Calculations on cleavage through a sheet of Mn on Rh sites in the (111) plane of Rh in Fm-3m (4.0 Mn per nm² or 1 per 4 primitive cells of the plane, neutral cell, cut between atomic planes 2.19 Å apart) with r2SCAN (remark: r2SCAN probably overstates the clean faces' magnetism) yield a largest site magnetic moment with the two halves moved rigidly far apart of 3.91 Bohr magnetons. Calculations on a C atom (in C3H7AlO; bonded to H, O and 2 C) of the adsorbed product of the step O-H* + O-AlMe(OiPr)* → (O)2Al(OiPr)* + CH4 (earlier: AlMe2(OiPr) monomer binds at O-H and loses Me as CH4) on a-Ta2O5 with OH coverage of 4.7 nm⁻² (adsorption density 0.79 nm⁻²) with HSE06 ΔSCF on r2SCAN+rVV10 geometries (remark: its lab check passed, but had no case like this; one small patch, and a learned potential made the glass; the surface is metastable, as it has a lower form; the product may have lower forms) yield a binding energy E_b of the carbon 1s level with respect to the vacuum level of the surface without adsorbates (calibrated to one measured line) of 291.23 eV.